Cl on C's site next to vanadium (V, which isn't a vacancy) on Si's site in 4H-SiC in P63mc (4H polytype, charge -1, spin 3/2, on the hexagonal site of C and the hexagonal site of Si, about Cs symmetry) was studied in HSE06 hybrid DFT, where its summed spin population Σρ(C) equals 0.19 electrons, its summed spin population Σρ(Cl) equals 0.09 electrons, its summed spin population Σρ(Si) equals 0.36 electrons and its summed spin population Σρ(V) equals 2.36 electrons.